| Compound | System | Theory | Remark | ¹⁷⁷Hf isotropic hyperfine parameter a_iso [MHz] | Axial hyperfine constant b of hafnium-177 with A∥ = a + 2b [MHz] |
|---|---|---|---|---|---|
| monoclinic hafnium oxide | Co on the Hf site (CoHf), charge 0, spin 5/2, about C1 symmetry, nucleus: Hf with 7 O at 2.04 to 2.24 Å, 3.78 Å from the atom with the most spin | PBEsol on HSE06 geometries | hardly checked against measurements for such a metal; a lower, rearranged state exists; the isotropic part lacks core polarization | 5.75 | 0.65 |